Computed values

Task: estimate the PBEsol result for substitutional La_Ta in the a-SiO2-based stack between TaN(001) electrodes, O excess 4.0 nm⁻² (in the interfacial atomic layer of the electrode at interface 1, 5 N and 1 O nearest neighbours, areal density 8.0×10¹³ cm⁻²) (remark: one site in one model; includes another atom's leaving its site; not checked against measurements).
Answer: formation energy at the electrode's Fermi level (against double hcp La and bcc Ta) -2.51 eV

Q: What does PBEsol give for Mg-for-Hf substitution in a monoclinic HfO2(010) stack with TiN(001) electrodes on both sides and 7.5 extra O per nm² (within the monoclinic HfO2 layer, d = 3.1 Å from the electrode's outermost plane, interface 1, 7 O neighbours, 9.4×10¹³ cm^-2) (remark: one site in one model; includes a wider rearrangement of the stack; not checked against measurements)?
A: The formation energy at the electrode's Fermi level (against hcp Mg and hcp Hf) is 3.38 eV.

Q: What does LAK give for substitutional Y at the Al site in an amorphous Al2O3 stack between Mo(110) electrodes with 6.2 extra O/nm² (8.5 angstrom from the electrode's outer atomic plane at interface no. 2, inside non-crystalline Al2O3, bonding partners 4 O, 8.9×10¹³ per square centimetre) (remark: one site in one model; the defect moves or rebonds away from this site; includes a wider rearrangement of the stack; not checked against measurements)?
A: The formation energy at the electrode's Fermi level (against hcp Y and fcc Al) is 0.24 eV.

Task: estimate the LAK result for substitutional Si_Ti in the a-Al2O3-based stack between TiN(001) electrodes, O excess 5.2 nm⁻² (d = 1.0 Å from the electrode's outermost plane, interface 1, 5 N + 1 O coordination, 8.6×10¹³ cm^-2) (remark: one site in one model; the defect moves or rebonds away from this site; not checked against measurements).
Answer: formation energy at the electrode's Fermi level (against Si and hcp Ti) 3.17 eV

Task: estimate the HSE06 result for W on Mo's site in a stack of monoclinic HfO2(010) between Mo(110) electrodes with 5.6 more O per nm² (in the electrode's outer plane at interface 1, at a site bonded to 9 Mo + 2 O, 9.4×10¹³ per cm²) (remark: one site in one model; a hybrid's energy for a metal is a doubtful reference; not checked against measurements).
Answer: formation energy at the electrode's Fermi level (against bcc W and bcc Mo) 0.29 eV

Q: What does HSE06 give for B interstitial in an a-HfO2/a-SiO2 stack sandwiched between TiN(001) electrodes, with an excess of 1.7 O atoms per nm² (1.5 Å from the electrode's outer plane at interface 1 (with the amorphous HfO2), 8.6×10¹³ per cm²) (remark: one site in one model; includes a wider rearrangement of the stack; not checked against measurements)?
A: The formation energy at the electrode's Fermi level (against α-rhombohedral B) is 1.34 eV.